Simulation summary

- the gas-phase dissociative electron attachment e⁻ + Sn(tBu)(NMe2)2 → Sn(tBu)(NMe2)⁻ + NMe2: r²SCAN-D4//ωB97X-D3(BJ) (remark: not checked against measurements) thermochemical reaction threshold ΔE(0 K) 0.43 eV
- gas-phase ion-pair formation e⁻ + BMe2(iPr) → BMe2⁺ + iPr⁻ + e⁻: r²SCAN-D4//ωB97X-D3(BJ) (remark: not checked against measurements) thermochemical reaction threshold ΔE(0 K) 10.21 eV
- electron-impact fragmentation of TeO<sub>2</sub>Cl<sub>2</sub> gas into a rearranged TeO<sub>2</sub>Cl⁺ cation and the atomic anion Cl⁻: PBE0-D3(BJ)//ωB97X-D3(BJ) (remark: not checked against measurements) thermochemical reaction threshold ΔE(0 K) 8.26 eV
- gas-phase dissociative electron attachment e⁻ + SiMe3F → SiMe2F⁻ + CH3: B2GP-PLYP-D3(BJ)//ωB97X-D3(BJ) (remark: not checked against measurements) thermochemical reaction threshold ΔE(0 K) 2.90 eV
- the gas-phase dissociative ionization e⁻ + GeH(NH2) → Ge(NH2)⁺ + H + 2 e⁻: PBE0-D3(BJ)//ωB97X-D3(BJ) (remark: not checked against measurements) thermochemical reaction threshold ΔE(0 K) 9.71 eV
- the gas-phase dissociative ionization e⁻ + GaFCl2 → GaCl2⁺ + F + 2 e⁻: r²SCAN-D4//ωB97X-D3(BJ) (remark: not checked against measurements) thermochemical reaction threshold ΔE(0 K) 13.37 eV
- gas-phase ion-pair formation e⁻ + ZrMeF → ZrF⁺ + CH3⁻ + e⁻: B2GP-PLYP-D3(BJ)//ωB97X-D3(BJ) (remark: not checked against measurements; a ground state's spin is unsure) thermochemical reaction threshold ΔE(0 K) 9.67 eV
- OH⁻ formation from ScI<sub>2</sub>(OH) by gas-phase DEA with loss of neutral ScI<sub>2</sub>: B2GP-PLYP-D3(BJ)//ωB97X-D3(BJ) (remark: not checked against measurements) thermochemical reaction threshold ΔE(0 K) 3.84 eV